Simulation summary

| compound | symmetry | case | method | remark | work function [eV] |
|---|---|---|---|---|---|
| Ag₄Cu(101̄1) slab | R3̄m | 9.8 Å slab | DFT (r2SCAN) | - | 4.2 |
| PdSn₄(100) slab | P4/nbm | 12.9 Å slab | HISS | - | 4.4 |
| Pb6Se5 | C2/m | (010) surface, 19.0 Å film | DFT (PBEsol) | - | 4.3 |
| BaRh2GeP | - | (100) film, about 8 Å thick | DFT (PBEsol) | - | 3.9 |
| Nb₅Te(010) slab | Cmmm | 20.6 Å slab | DFT (PBEsol) | - | 4.9 |
| Sc₂AsSb(112̄0) slab | R3̄m | 5.9 Å slab | DFT (PBEsol) | - | 4.2 |
| HfCo4Ge6 | I-42m | (001) surface, 8.5 Å film | hybrid DFT (HSE06) | - | 5.0 |
| YHfP2 | - | (11-20) film, about 8 Å thick (on the ordered crystal's own axes), with Er for the outermost Y | DFT (PBEsol) | - | 3.7 |
| ThCr2Si2-type GdIr₂Si₂(100) slab | - | 8.1 Å slab | DFT (r2SCAN) | not the ground state | 4.4 |
| Ca₃Pd | - | (010) film, approximately 10 Å thick | optB86b-vdW | - | 2.8 |
| ScAuAg | - | (100) film, about 9 Å thick, with Pd for the outermost Ag | hybrid DFT (HSE06) | - | 3.9 |
| RuNi₅(001) slab | Pmmn | 10.0 Å slab | DFT (PBEsol) | - | 4.6 |
| Ni2AgIn2 | - | (11-20) film, about 9 Å thick, with Au for the outermost Ag | DFT (PBEsol) | - | 4.5 |
| ZnInSn(110) slab | F4̄3m | 18.6 Å slab | hybrid DFT (HSE06) | - | 4.1 |
| SrCa₂In₂Ge(010) slab | Cmcm | 11.7 Å slab | hybrid DFT (HSE06) | - | 2.8 |
| Hf₂VZn(110) slab | P4/mmm | 11.6 Å slab | DFT (r2SCAN) | - | 4.3 |
| TaNi₆Cu₅(001) slab | P2/m | 18.4 Å slab | DFT (r2SCAN) | - | 4.8 |
| CoPdSi(100) slab | P4/nmm | 7.0 Å slab | hybrid DFT (HSE06) | - | 4.8 |
| MnSnSe₄ | P2/m | sheet, 1L | rVV10 | - | 5.7 |
| Ta5Cu4Ge4 | I4/m | (101) surface, 10.3 Å film | DFT (r2SCAN) | - | 4.3 |
| TaPdNiTe3 | P21/m | sheet, 1 layer | rVV10 | - | 4.7 |
| PuRu(110) slab | Pm3̄m | 7.0 Å slab | PBEsol+SOC | doubtful | 3.4 |
| IrNi₄ | - | (100) film, approximately 8 Å thick, {310} in cubic notation, with iron replacing the outermost nickel | HISS | doubtful | 4.0 |
| Ag₃Te(0001) slab | P6₃/mmc | 9.5 Å slab | DFT (LDA) | - | 4.7 |
| TaGa2Al | I4/mmm | (100) surface, 15.2 Å film | DFT (r2SCAN) | - | 4.3 |
| Hf₃PtS₄Te₄ | P2/m | sheet, 2-layer | MS-PBEl | - | 4.8 |
| PdAg₂(001) slab | Pnma | 13.6 Å slab | optB88-vdW | - | 4.8 |
| La₂Rh₂Bi(100) slab | P4/mbm | 7.7 Å slab | DFT (PBEsol) | - | 2.9 |
| LaIr(101̄0) slab | P6₃/mmc | 7.7 Å slab | r²SCAN+SOC | - | 2.1 |
| Hf₂CSe MAX phase(112̄0) slab | - | 6.8 Å slab | DFT (r2SCAN) | - | 3.8 |
| TaRuCu₂(100) slab | I4/mmm | 5.4 Å slab | N12 | - | 4.2 |
| GeSiC(110) slab | I4₁md | 3.6 Å slab | r²SCAN+SOC | - | 4.7 |